{"formula": "BiTeSe₄", "sg": "No. 10", "case": "nanosheet, 2-layer-thick film", "xc": "r2SCAN+D3(BJ)", "mean distance to the nearest neighbour [Å]": 2.801, "height between the outermost atoms [Å]": 9.315, "mean spacing of the layers [Å]": 5.926}
{"formula": "AgZnInSe3", "sg": "Cm", "case": "(010) surface, 8.3 Å film", "xc": "HSE06", "mean distance to the nearest neighbour [Å]": 2.486, "distance between the film's outermost nuclei [Å]": 7.013, "shortest distance between two atoms [Å]": 2.400}
{"formula": "Tl₂Se₅", "case": "(010) thin film, ~12 Å thick, outermost Se replaced by Te", "xc": "GGA-PBEsol", "mean distance to the nearest neighbour [Å]": 2.702, "height between the outermost atoms [Å]": 12.63, "distance from a replaced site to the nearest atom of the rest of the film [Å]": 2.708}
{"formula": "Sc₂MoO₆", "sg": "No. 136", "case": "(001) surface, film 9.3 angstroms in thickness", "xc": "HSE06", "mean distance to the nearest neighbour [Å]": 1.911, "distance between the film's outermost nuclei [Å]": 7.505, "shortest distance between two atoms [Å]": 1.823}
{"formula": "ZrAuGe₂", "sg": "No. 129", "case": "(101) surface, film 14.4 angstroms in thickness", "xc": "GGA-PBEsol", "mean distance to the nearest neighbour [Å]": 2.681, "distance between the film's outermost nuclei [Å]": 14.46, "shortest distance between two atoms [Å]": 2.551}
{"formula": "Mg2CuAl", "case": "(0001) film, about 13 Å thick (on the ordered crystal's own axes), with Zn for the outermost Mg", "xc": "GGA-PBEsol", "mean distance to the nearest neighbour [Å]": 2.584, "height between the outermost atoms [Å]": 10.62, "distance from a replaced site to the nearest atom of the rest of the film [Å]": 2.557}
{"formula": "bismuth oxyselenide", "sg": "No. 15", "case": "(100) surface, film 16.5 angstroms in thickness", "xc": "HSE06", "mean distance to the nearest neighbour [Å]": 2.287, "distance between the film's outermost nuclei [Å]": 14.95, "shortest distance between two atoms [Å]": 2.094}
{"formula": "Ba₂NiB₂O₆", "sg": "No. 12", "case": "(100) surface, film 12.3 angstroms in thickness", "xc": "r²SCAN", "mean distance to the nearest neighbour [Å]": 1.690, "distance between the film's outermost nuclei [Å]": 12.19, "shortest distance between two atoms [Å]": 1.349}
{"formula": "4H-Ag", "sg": "P63/mmc", "case": "(10-11) surface, 9.0 Å film", "xc": "r²SCAN", "mean distance to the nearest neighbour [Å]": 2.852, "distance between the film's outermost nuclei [Å]": 7.483, "shortest distance between two atoms [Å]": 2.836}
{"formula": "ScCuOS", "sg": "No. 129", "case": "(101) surface, film 13.2 angstroms in thickness", "xc": "GGA-PBEsol", "mean distance to the nearest neighbour [Å]": 2.108, "distance between the film's outermost nuclei [Å]": 13.57, "shortest distance between two atoms [Å]": 1.978}
{"formula": "Cs2In2As2O", "sg": "C2/m", "case": "(010) surface, 4.3 Å film", "xc": "HSE06", "mean distance to the nearest neighbour [Å]": 2.471, "distance between the film's outermost nuclei [Å]": 4.084, "shortest distance between two atoms [Å]": 2.051}
{"formula": "YInBi₂", "sg": "No. 123", "case": "(110) surface, film 5.9 angstroms in thickness", "xc": "r²SCAN", "mean distance to the nearest neighbour [Å]": 3.198, "distance between the film's outermost nuclei [Å]": 3.345, "shortest distance between two atoms [Å]": 3.129}
{"formula": "Ca3Y", "sg": "P4/nmm", "case": "(101) surface, 11.1 Å film", "xc": "r²SCAN", "mean distance to the nearest neighbour [Å]": 3.663, "distance between the film's outermost nuclei [Å]": 10.25, "shortest distance between two atoms [Å]": 3.371}
{"formula": "Sn₂HgBi₂", "sg": "No. 2", "case": "(100) surface, film 4.4 angstroms in thickness", "xc": "GGA-PBEsol", "mean distance to the nearest neighbour [Å]": 2.923, "distance between the film's outermost nuclei [Å]": 3.786, "shortest distance between two atoms [Å]": 2.852}
{"formula": "MgZrRh", "sg": "No. 62", "case": "(100) surface, film 11.1 angstroms in thickness", "xc": "r²SCAN", "mean distance to the nearest neighbour [Å]": 2.596, "distance between the film's outermost nuclei [Å]": 10.35, "shortest distance between two atoms [Å]": 2.439}
{"formula": "BaAl₂Sn₂", "sg": "No. 139", "case": "(100) surface, film 4.7 angstroms in thickness", "xc": "GGA-PBEsol", "mean distance to the nearest neighbour [Å]": 2.971, "distance between the film's outermost nuclei [Å]": 2.797, "shortest distance between two atoms [Å]": 2.808}
{"formula": "NiIn₃", "sg": "No. 136", "case": "(100) surface, film 10.1 angstroms in thickness", "xc": "GGA-PBEsol", "mean distance to the nearest neighbour [Å]": 2.606, "distance between the film's outermost nuclei [Å]": 8.468, "shortest distance between two atoms [Å]": 2.452}
{"formula": "FrNa2AsS4", "sg": "I-42m", "case": "(100) surface, 10.8 Å film", "xc": "HSE06", "mean distance to the nearest neighbour [Å]": 2.503, "distance between the film's outermost nuclei [Å]": 9.697, "shortest distance between two atoms [Å]": 2.149}
{"formula": "RuPtNi₂Al₂", "sg": "No. 99", "case": "(110) surface, film 5.9 angstroms in thickness", "xc": "r²SCAN", "mean distance to the nearest neighbour [Å]": 2.448, "distance between the film's outermost nuclei [Å]": 4.301, "shortest distance between two atoms [Å]": 2.323}
{"formula": "Sn₃S₅Se", "sg": "No. 157", "case": "nanosheet, 1-layer slab", "xc": "HSE06+D3", "mean distance to the nearest neighbour [Å]": 2.571, "height between the outermost atoms [Å]": 3.053, "lattice constant a [Å]": 6.363}
{"formula": "La₃RhAu", "sg": "No. 63", "case": "(100) surface, film 8.2 angstroms in thickness", "xc": "r²SCAN", "mean distance to the nearest neighbour [Å]": 2.822, "distance between the film's outermost nuclei [Å]": 6.160, "shortest distance between two atoms [Å]": 2.710}
{"formula": "SnAs", "case": "(10-10) film, about 10 Å thick, with Sb for the outermost As", "xc": "GGA-PBEsol", "mean distance to the nearest neighbour [Å]": 2.837, "height between the outermost atoms [Å]": 9.722, "distance from a replaced site to the nearest atom of the rest of the film [Å]": 2.994}
{"formula": "Ta5Mo4Co", "case": "(110) film, about 9 Å thick, with Ru for the outermost Co", "xc": "GGA-PBEsol", "mean distance to the nearest neighbour [Å]": 2.663, "height between the outermost atoms [Å]": 6.761, "distance from a replaced site to the nearest atom of the rest of the film [Å]": 2.535}
{"formula": "VRh", "case": "(001) film, about 13 Å thick (on the ordered crystal's own axes), with Ru for the outermost Rh", "xc": "GGA-PBEsol", "mean distance to the nearest neighbour [Å]": 2.550, "height between the outermost atoms [Å]": 10.68, "distance from a replaced site to the nearest atom of the rest of the film [Å]": 2.588}